r2SCAN run on TlBH4 in No. 186 finished: absolute Raman efficiency of the dominant line in the 1800–2800 cm⁻¹ window = 555.5 10⁻⁹ per cm and steradian
r2SCAN run on Ca2RhH5 in I4mm finished: absolute Raman efficiency of the dominant line in the 1800–2800 cm⁻¹ window = 14046.5 10⁻⁹ per cm and steradian